Calculated properties

We ran optB86b-vdW on Ni3PtAg5 (Imm2) (spins ferromagnetic) and found that its net magnetic moment μ is 0.1 μB per atom.

We ran r²SCAN on Ti3Ni4Ge2Si2 (Immm) (+2% biaxial strain in the (001) plane) and found that its volume is 14 Å³ per atom.

We ran PET-OMAD-S (machine-learned potential) on La6TiNbBi10 (P-31m) and found that its volume is 29 Å³ per atom.

We ran MS2 on PTeSe3 (P21/m) (at 6 GPa) and found that its power reflection coefficient at 589 nm is 43.53 %, its RI at 589 nm is 2.928, its optical extinction coefficient at a wavelength of 589 nm is 2.305, its RI at 193 nm is 1.142 and its optical extinction coefficient at a wavelength of 193 nm is 2.303.

We ran PBEsol on TaCu5 (C2/m) (remark: without LO-TO splitting) and found that its ω_max(Γ) is 245 cm⁻¹.

When MoPt (Pmma) (+1% uniaxial strain along [100]) is calculated with LDA, the DOS near E_F (about ±0.2 eV) is 0.764 states/eV per atom and the mean Fermi velocity ⟨v_F⟩ is 3.688 10⁵ m/s.

When TaNbCo3Cu (R3m) is calculated with MACE-MPA-0 (machine-learned potential), the volume is 13 Å³ per atom.

We ran r²SCAN+rVV10 on Lu2Ge2O5 (P-3m1) (on the lattice of Sc2Ge2O5) and found that its average nearest-neighbour interatomic distance is 2.218 Å and its average of the 3 shortest interatomic distances from the Lu site is 2.061 Å.

When MgZn5Te6 (P3m1) is calculated with HSE06, the average electron effective mass is 0.13 m₀.

When LuNiF5 (C2/c) is calculated with PBEsol, the volume is 14 Å³ per atom.

We ran HSE06 on ScMnCl5 (C2/c) (spins 90° spiral) and found that its computed band gap is 4.5 eV.

We ran PBEsol on V3Cr4 (R-3) (-0.5% uniaxial strain along [0001]) and found that its volume is 12 Å³ per atom.

When Pt2NiAl4 (R-3m) is calculated with LAK, the volume is 15 Å³ per atom.

When HgIn4As4Se (R3m) is calculated with HSE06, the computed band gap is 0.3 eV.

We ran r²SCAN on Mg2Sc2Pd3Pt9 (I4/mmm) and found that its DOS near E_F (about ±0.4 eV) is 0.760 states/eV per atom.

We ran PBEsol on La2CrAlO6 (P4/mmm) (on the lattice of Ac2CrAlO6) and found that its elastic stiffness coefficient c44 is 103.4 GPa, its highest spin moment of any atom is 2.374 μ_B, its Voigt-Reuss-Hill Poisson ratio ν_VRH is 0.231, its polycrystalline P-wave velocity is 6.882 km s⁻¹, its transverse acoustic velocity v_T in polycrystalline form is 4.072 km s⁻¹ and its elastic-constant Debye temperature T_D is 592.6 K.

We ran SevenNet-l3i5 (machine-learned potential) on Ta2Ni3PdAu2 (C222) and found that its volume is 15 Å³ per atom.

We ran mBJ on Na2NiO2 (Immm) (-1.5% biaxial strain in the (100) plane, other dimensions held) and found that its average electron effective mass is 2.08 m₀.

When AuAgPd2In2 (P3m1) is calculated with revTPSS, the DOS near E_F (about ±0.2 eV) is 0.384 states/eV per atom.

When MgPt2 (Fd-3m) is calculated with WC, the volume is 17 Å³ per atom.

We ran r²SCAN on Cu3AgPb2Te6 (P1) (+3% uniaxial strain along [001]) (remark: doubtful) and found that its distance from Te to its farthest first-shell neighbor is 3.019 Å.

We ran HSE06 on ferroelectric orthorhombic ZrO2 (+3% biaxial strain in the (010) plane) and found that its distance from O to its farthest first-shell neighbor is 2.460 Å and its perpendicular strain ε_⊥ along the (010) normal is -1.716 %.

We ran r²SCAN on Al3B4N7 (R3m) (-0.5% uniaxial strain along [11-20]) and found that its hole eff. mass (directional harmonic avg.) is 0.881 m₀, its E_strain is 0.294 meV atom⁻¹ and its uniaxial tensile stress (negative in compression) is -2.050 GPa.

When TiTaNbMo6 (P312) (+1.5% biaxial strain in the (0001) plane) is calculated with r²SCAN, the perpendicular strain ε_⊥ along the (0001) normal is -1.899 %.